Simulation summary

GGA-PBE predicts that WMoN2 (space group Cm) (remark: doubtful: it includes the strain energy of another functional's geometry) has a formation energy of -0.31 eV per atom.
GGA-PBEsol gives Ba2ZrSnO6 (space group Fm-3m) a volume per atom of 14.3 A^3/atom.